(001) Rh$_{6}$VTi$_{5}$ surface (Immm, #71), 18.1 Å slab | hybrid DFT (HSE06) (remark: doubtful: it includes the strain energy of another functional's geometry) | specific surface energy: 2.3 J/m²
(010) ordered AlAs$_{0.5}$Sb$_{0.5}$ surface (R$\bar{3}$m, #166), 9.5 Å slab | DFT-LDA (remark: doubtful) | DOS within ~0.2 eV of E$_{F}$: 0.398 states/eV per atom
scheelite-type LuVO4 (I41/a), Ta substituting for Lu, 1 in 4 | DD-r²SCANH (remark: doubtful) | theoretical largest spacing between adjacent energy levels near the Fermi level: 1.664 eV; vs measured: undoped LuVO4 (I41/amd): band gap 3.8 eV (single crystal)
Ni$_{3}$Pt$_{4}$Fe (P4mm, #99) | PBEsol+DMFT | highest long-lived on-site d-electron moment in the paramagnetic (PM) phase: 2.795 μ_B | maximum equal-time d-shell moment: 2.965 μ_B
Hf2Co2In (P4/mbm), (100) surface, 7.1 Å film | hybrid DFT (HSE06) | workfunction: 3.6 eV
ordered W$_{0.75}$Mo$_{0.25}$Si$_{2}$ (P4/mmm, #123), neutral $\mathrm{Mo_{W}}$ (site 2 of 2), 48-atom cell, μ$_{i}$ = μ$_{i}$(pure element) | BEEF-vdW (remark: doubtful: it includes the strain energy of another functional's geometry) | E$_{f}$: -0.5 eV
ZnSeF (C2, #5) | HSEsol | theoretical direct band gap: 2.910 eV
Pd$_{9}$Hf$_{2}$Mg (P4/mmm, #123), neutral $\mathrm{V_{Pd}}$ (site 2 of 4), 24-atom cell, μ$_{i}$ = μ$_{i}$(pure element) | DFT (r2SCAN) | E$_{f}$: 2.1 eV
MoW$_{3}$S$_{2}$Te$_{6}$ (Pmm2, #25), $\mathrm{Sc_{W}}$ (site 3 of 3), 1 of 6 replaced | MS1 (remark: doubtful: it includes the strain energy of another functional's geometry) | substitutional energy: -0.9 eV
CrV$_{2}$Nb (C2/m, #12) | DFT (r2SCAN) | compression modulus: 199 GPa
Sc$_{3}$C$_{2}$Sb (P6$_{3}$/mmc, #194), neutral $\mathrm{V_{Sc}}$ (3-fold site), periodic cell with 36 atoms | hybrid DFT (HSE06) | DOS within ~0.4 eV of E$_{F}$: 0.377 states/eV per atom
Nb$_{3}$S$_{4}$ (P6$_{3}$/m, #176), $\mathrm{N_{S}}$ (6-fold site), 1 of 16 replaced | DFT (r2SCAN) | DOS within ~0.4 eV of E$_{F}$: 0.403 states/eV per atom
Sn3Ge6Si14P (P1), middle pair | vdW-DF-cx (remark: doubtful: it includes the strain energy of another functional's geometry) | E(pair) − E(isolated defects): 0.502 eV
(11$\bar{2}$0) HfZnN$_{2}$ surface (R$\bar{3}$m, #166), 9.9 Å slab | LAK | VBM depth below vacuum: 4.5 eV
ScIn2AlN4 (Amm2), neutral In interstitial, 32-atom cell, from the pure elements | MS0 (remark: doubtful: it includes the strain energy of another functional's geometry) | E$_{f}$: 5.3 eV
(100) BiTi$_{2}$Hf$_{2}$Sb surface (I4mm, #107), 5.9 Å slab | DFT (r2SCAN) | theoretical electronic band gap: 0.0 eV